transition-state theory on r2SCAN+rVV10 run on a-SiO2 with an OH site density of 4.1 sites/nm², HfI4 adsorbed on a full inhibitor layer of bis(dimethylamino)dimethylsilane (bound by SiMe2(NMe2)2 + H* → SiC4H12N* + C2H7N; 2.1 per nm²), less one molecule per cell,, lateral cell area 1.45 nm², under 10 Pa of gas (remark: not checked against measurements; one patch of a glass that a learned potential made; the reference layer relaxed to a lower form; the slab has a lower form; with estimated vibrations) finished: base-10 logarithm of the equilibrium fractional coverage of the intact adsorbate at 250 °C, without reactions = -6.1